Sc3WRu4 in R-3m, no. 166 was studied in r2SCAN, where its mean atomic volume equals 15.8 Å^3/atom.